Calculated properties

Sc3In3Ga2N8 [#10], +1.2% (010) biaxial strain by GAM => theoretical smallest valence-to-conduction band gap at the same k-point 1.434 eV
Zn2PbSeS3 [#8] by r2SCAN meta-GGA => volume per atom 24 A^3/atom
LiYPdSn [F-43m] by MVS => theoretical smallest valence-to-conduction band gap at the same k-point 0.758 eV
MgZn3S3Se [#160] by DFT (PBEsol) => lowest optical phonon frequency at Γ (imaginary shown as negative) 80.14 cm-1, lattice contribution to the c-axis thermal conductivity at room temperature 14.16 W/(m·K)
CrNiP [#189] by r2SCAN meta-GGA => lowest optical phonon frequency at Γ (imaginary shown as negative) 163.7 cm-1
Rh5Ni [P4/mmm], -1% uniaxial strain along [001] by MACE-MPA-0 (machine-learned potential) (remark: without LO-TO splitting) => highest Γ-point phonon frequency 225 cm-1
LaRu [#221] by PET-OMAD-S (machine-learned potential) => enthalpy of formation -0.1 eV atom⁻¹
Ba2TiTaO6 [#123] by DFT-LDA => D(E) averaged from about 0.2 eV below to about 0.2 eV above EF 0.223 states/eV per atom
Hg3ZnSe4 [I-42m] by GAM => enthalpy of formation -0.2 eV atom⁻¹
Co2HfSi2 [I4/mmm], +2% biaxial strain in the (110) plane by DFT (PBEsol) => volume per atom 13 A^3/atom
Ba2AuAs [#166] by r2SCAN meta-GGA => electron effective mass 0.31 m_e
BaSr3Zn2 [#99], +2% uniaxial strain parallel to [001] by HSE06 hybrid DFT => theoretical energy band gap 0.0 eV
Ge3C5 [P1] by r2SCAN meta-GGA (remark: without LO-TO splitting) => highest Γ-point phonon frequency 1399 cm-1
AuBiS2 [#166], biaxially strained by +1.5% in the (0001) plane, cell otherwise fixed by GW (G0W0@HSE06) => theoretical energy band gap 1.3 eV
Li3AsO4 [#121] by r2SCAN+D3(BJ) => electron effective mass 0.58 m_e
GaN, -1.2% uniaxial strain parallel to [1-100] by HSE06 hybrid DFT => theoretical energy band gap 3.2 eV [observed: unstrained GaN (2H, P63mc): band gap 3.4 eV]